Simulation summary

Within DFT (PBEsol), Cu1 Pd8 Si2 (0 0 1) (Immm) (17.1 Å thick) is found to have an E_surf of 1.76 J/m^2.